[r²SCAN+U] Cu2 In1 O4 [I41/a]: bulk modulus = 176 GPa
[r2SCAN meta-GGA] AgGeSiP3 [Cm]: volume = 20.1 Å³/atom
[HSE06 hybrid DFT] ordered Hf0.875Ti0.125O2 [P-1]: net magnetic moment = 0.00 μB/atom
[r²SCAN+U] Hf1 O4 V1 [P2/c]: mean linear thermal expansion at 300 K in the full quasi-harmonic approximation by r2SCAN+U = 6.7 10⁻⁶/K, share of the positive part of the expansion at 300 K that modes with a negative Grüneisen parameter cancel, by r2SCAN+U = 0.00 %
[HSE06 hybrid DFT] Ca3Nb4O12F2 [R-3m]: theoretical least direct gap = 4.53 eV, theoretical band gap with spin-orbit coupling = 4.19 eV
[r2SCAN meta-GGA] Al1 Mg4 Sc3 [P4mm]: net magnetic moment = 0.01 μB/atom
[r2SCAN meta-GGA] B6 Co20 Mn3(110) surface [Fm-3m], slab: large: adsorption energy of F by r2SCAN = -1.464 eV
[r2SCAN meta-GGA] In1 Se3 Y1 [R3m]: net magnetic moment = 0.00 μB/atom
[DFT (PBEsol)] spinel CuTi2S4: shear modulus = 37 GPa, Young's modulus = 100 GPa
[r²SCAN+U] Mo2 O11 V2 [Pnma]: shear modulus = 18 GPa, Young's modulus = 46 GPa
[HSE06+D3] Sb2 Se5 Sn2 [P-3m1]: volume = 25.8 Å³/atom
[r²SCAN+rVV10] CoCr2Se4 [C2/m]: largest atomic moment = 2.79 μB, magnetisation = 0.00 T, lead of parallel spins over the best other order = -35 meV per magnetic atom